We ran rVV10 on Hf3V2S10 (C2/m) and found that its lowest ω_opt(Γ) (< 0 if imaginary) is 40.47 cm-1.
We ran DFT (PBEsol) on Pd3Ni (I4/mmm) and found that its lowest ω_opt(Γ) (< 0 if imaginary) is 137.6 cm-1.
When ordered YGa1.5Al1.5 (R-3m) is calculated with DFT (PBEsol), the lowest ω_opt(Γ) (< 0 if imaginary) is 60.82 cm-1.
We ran DFT (PBEsol) on Ta2Ru3IrAl2 (P4mm) and found that its lowest ω_opt(Γ) (< 0 if imaginary) is 68.58 cm-1.
We ran PET-OMat-S (machine-learned potential) on Sb3Te2 (R-3m) (remark: doubtful: it relaxed to a cell whose proportions differ from the given one's by over 8%) and found that its lowest ω_opt(Γ) (< 0 if imaginary) is 31.80 cm-1.
We ran PET-OMat-S (machine-learned potential) on ZrTaSi (I4/mmm) and found that its lowest ω_opt(Γ) (< 0 if imaginary) is 129.4 cm-1.
When TaPt2 (I4/mmm) is calculated with DFT-LDA, the lowest ω_opt(Γ) (< 0 if imaginary) is 112.4 cm-1.
We ran DFT (PBEsol) on Hf3Zr2C5 (I4/mmm) and found that its lowest ω_opt(Γ) (< 0 if imaginary) is 95.62 cm-1.
We ran SevenNet-0 (machine-learned potential) on RuCo5Al6 (Cmmm) and found that its lowest ω_opt(Γ) (< 0 if imaginary) is 102.6 cm-1.
We ran SevenNet-0+D3(BJ) (machine-learned potential) on Ga2SSeTe (Cm) and found that its lowest ω_opt(Γ) (< 0 if imaginary) is 44.37 cm-1.
When MgAc2O4 (I4/mmm) is calculated with DFT (PBEsol), the lowest ω_opt(Γ) (< 0 if imaginary) is 61.63 cm-1.
We ran SevenNet-0 (machine-learned potential) on TaTi2O6 (P-31m) and found that its lowest ω_opt(Γ) (< 0 if imaginary) is 116.6 cm-1.
We ran SevenNet-0 (machine-learned potential) on VCrFeSi (F-43m) and found that its lowest ω_opt(Γ) (< 0 if imaginary) is -59.26 cm-1.
We ran DFT (PBEsol) on CaAgGa4 (C2/m) and found that its lowest ω_opt(Γ) (< 0 if imaginary) is 40.87 cm-1.
When IrSnTe4 (C2/m) is calculated with PET-MAD-S 1.6 (machine-learned potential), the lowest ω_opt(Γ) (< 0 if imaginary) is 53.89 cm-1.
When Sn2Ge3SeTe4 (Imm2) is calculated with PET-OMat-S (machine-learned potential), the lowest ω_opt(Γ) (< 0 if imaginary) is -63.93 cm-1.
We ran DFT (PBEsol) on InSn3Se4 (P4/mmm) and found that its lowest ω_opt(Γ) (< 0 if imaginary) is 34.02 cm-1.
We ran DFT (PBEsol) on Pb6S5 (C2/m) and found that its lowest ω_opt(Γ) (< 0 if imaginary) is 31.22 cm-1.
We ran PET-OMat-S (machine-learned potential) on In5Al (Cmmm) (remark: doubtful: it relaxed to a cell whose proportions differ from the given one's by over 8%) and found that its lowest ω_opt(Γ) (< 0 if imaginary) is 26.40 cm-1.
We ran DFT (PBEsol) on IrNi5Zn4 (P4/mmm) and found that its lowest ω_opt(Γ) (< 0 if imaginary) is 59.28 cm-1.
We ran DFT (PBEsol) on W2Rh3Zn (P4/mmm) and found that its lowest ω_opt(Γ) (< 0 if imaginary) is 85.06 cm-1.
We ran DFT (PBEsol) on tetratantalum hafnium pentacarbide (I4/m) and found that its lowest ω_opt(Γ) (< 0 if imaginary) is 124.8 cm-1.
When TaIr3 (R-3m) is calculated with SevenNet-0 (machine-learned potential), the lowest ω_opt(Γ) (< 0 if imaginary) is 54.56 cm-1.
We ran PET-OMat-S (machine-learned potential) on Sr2MgS3 (P-3m1) and found that its lowest ω_opt(Γ) (< 0 if imaginary) is 84.44 cm-1.